DFT results

r2SCAN+rVV10 predicts that CuMgInTe<sub>3</sub> (#122) has a mass density of 5.22 g cm⁻³, an energy relative to competing phases of 17 meV atom⁻¹ and an energy of cohesion of 3.22 eV/atom.
r²SCAN gives CsSbSe<sub>2</sub> (#14) a mass density of 4.64 g cm⁻³, an energy relative to competing phases of -18 meV atom⁻¹ and an energy of cohesion of 2.92 eV/atom. Experiment gives CsSbSe2 (P21/c) a density of 4.92 g/cm³ (direct density measurement).
rev-vdW-DF2 gives CClF<sub>3</sub> (#36) a mass density of 2.10 g cm⁻³ and an energy relative to competing phases of 17 meV atom⁻¹.
r²SCAN gives Y<sub>2</sub>Si<sub>3</sub>O<sub>3</sub>N<sub>4</sub> melilite a mass density of 4.30 g cm⁻³, an energy relative to competing phases of 26 meV atom⁻¹ and an energy of cohesion of 6.50 eV/atom.
r²SCAN gives ThUC<sub>2</sub> (#166) a mass density of 12.15 g cm⁻³, an energy relative to competing phases of -17 meV atom⁻¹, an energy of cohesion of 7.02 eV/atom and an electronic density of states at the Fermi level N(E<sub>F</sub>) of 0.46 per eV per atom.
r2SCAN+U predicts that BaCuB<sub>2</sub>O<sub>5</sub> (#5) has a mass density of 4.24 g cm⁻³ and an energy relative to competing phases of 7 meV atom⁻¹.
r²SCAN predicts that ordered TiIn<sub>0.8</sub>Ga<sub>0.2</sub> (#123) has a mass density of 6.93 g cm⁻³, an energy relative to competing phases of 15 meV atom⁻¹, an energy of cohesion of 3.90 eV/atom and an electronic density of states at the Fermi level N(E<sub>F</sub>) of 0.52 per eV per atom.
r²SCAN predicts that ErNiRu (#74) has a mass density of 11.34 g cm⁻³, an energy relative to competing phases of 3 meV atom⁻¹ and an electronic density of states at the Fermi level N(E<sub>F</sub>) of 0.85 per eV per atom.
r²SCAN gives elpasolite Cs2KScCl6 (Fm-3m) a mass density of 2.87 g cm⁻³, an energy relative to competing phases of -9 meV atom⁻¹ and an energy of cohesion of 3.82 eV/atom.
r²SCAN gives PaCF (#166) a mass density of 9.84 g cm⁻³, an energy relative to competing phases of -11 meV atom⁻¹ and an energy of cohesion of 6.98 eV/atom.
r²SCAN gives Ba<sub>2</sub>MgC<sub>6</sub>O<sub>6</sub>N<sub>6</sub> (#148) a mass density of 3.83 g cm⁻³, an energy relative to competing phases of 2 meV atom⁻¹ and an energy of cohesion of 5.95 eV/atom.
r2SCAN+U gives Al<sub>2</sub>VF<sub>9</sub> (#164) a mass density of 3.04 g cm⁻³ and an energy relative to competing phases of 22 meV atom⁻¹.
r²SCAN predicts that PdP<sub>2</sub> (#15) has a mass density of 5.52 g cm⁻³, an energy relative to competing phases of -166 meV atom⁻¹ and an energy of cohesion of 4.12 eV/atom. When PdP2 (C2/c) is measured, the density is 5.631 g/cm³ (monoclinic, single crystal, X-ray density, single-crystal X-ray diffraction).
r2SCAN+U predicts that Li<sub>4</sub>Ni<sub>3</sub>Mn<sub>3</sub>W<sub>2</sub>O<sub>16</sub> (#8) has a mass density of 5.77 g cm⁻³ and an energy relative to competing phases of 40 meV atom⁻¹.
r²SCAN gives MgGeTeO<sub>6</sub> (#163) a mass density of 5.47 g cm⁻³, an energy relative to competing phases of -3 meV atom⁻¹ and an energy of cohesion of 4.56 eV/atom.
r2SCAN+rVV10 predicts that AgZnInTe<sub>3</sub> (#8) has a mass density of 5.88 g cm⁻³, an energy relative to competing phases of 14 meV atom⁻¹ and an energy of cohesion of 2.88 eV/atom.